At the r2SCAN+rVV10 level, a Pb substitutional on Si in tetragonal Ir3Si in I4/mcm (1 in 8) shows a substitution energy E_sub of 4.17 eV.
According to DFT-PBEsol, a neutral missing S atom in rhombohedral ordered LaTe0.75S0.25 in R-3m (32-atom cell, from the pure elements) has a defect formation enthalpy ΔHf of 5.05 eV.
At the DFT-PBEsol level, hexagonal Y6NiSi2 in P-62m shows a density of electronic states g(E) within roughly 0.4 eV on either side of the Fermi level of 1.236 states/eV per atom, a modulus of rigidity (Hill average) of 28.17 GPa, a Hill-averaged Young's modulus of 74.21 GPa, an elastic stiffness coefficient c11 of 99.09 GPa, an elastic stiffness coefficient c12 of 58.82 GPa and an elastic stiffness coefficient c13 of 51.10 GPa.
According to HSE06+D3, a freestanding sheet of trigonal InSiS3 in P-31m (1 layer) has an ionization potential of 6.92 eV.